Simulation summary

formula & case & functional & result \\
\hline
gas-phase protolysis Pt(CH3)(cod)I + HI → Pt(cod)I2 + CH4 & cod: 1,5-cyclooctadiene & ωB97X-D3(BJ) & Pt-C distance (reacting bond in the first reactant) 2.05 Å; Pt-C Mayer bond order (reacting bond in the first reactant) 0.92; Hirshfeld charge on the Pt in the first reactant 0.35 e; H-I distance (reacting bond in the second reactant) 1.61 Å; H-I Mayer bond order (reacting bond in the second reactant) 0.99 \\
transition state of the gas-phase protolysis PtH2(MeCp)(CH3) + H2 → PtH3(MeCp) + CH4 & S = 0 pathway & ωB97X-D3(BJ) & Pt-C distance (breaking bond) 2.24 Å; Pt-C Mayer bond order (breaking bond) 0.58; H-H distance (breaking bond) 1.04 Å; H-H Mayer bond order (breaking bond) 0.37; Pt-H distance (forming bond) 1.68 Å; Pt-H Mayer bond order (forming bond) 0.50 \\
reactant adduct in the vapor-phase ligand-exchange step PtH(CH3)(CO)2 + BH3 → PtH2(CO)2 + BH2CH3 & calculated as a singlet & ωB97X-D3(BJ) & Pt-C distance (bond that the reaction breaks) 2.08 Å; Pt-C Mayer bond order (bond that the reaction breaks) 0.91; B-H distance (bond that the reaction breaks) 1.29 Å; B-H Mayer bond order (bond that the reaction breaks) 0.64; Pt-H distance (bond that the reaction forms) 1.89 Å; Pt-H Mayer bond order (bond that the reaction forms) 0.29 \\
transition state of the gas-phase ligand exchange Pt(MeCp)(CH3)3 + Al(C2H5)3 → Pt(C2H5)(MeCp)(CH3)2 + Al(C2H5)2(CH3) & singlet channel, step 2 out of 2 & ωB97X-D3(BJ) & Pt-C distance (bond that the reaction breaks) 2.90 Å; Pt-C Mayer bond order (bond that the reaction breaks) 0.18; Al-C distance (bond that the reaction breaks) 2.42 Å; Al-C Mayer bond order (bond that the reaction breaks) 0.28; Pt-C distance (bond that the reaction forms) 2.13 Å; Pt-C Mayer bond order (bond that the reaction forms) 0.74 \\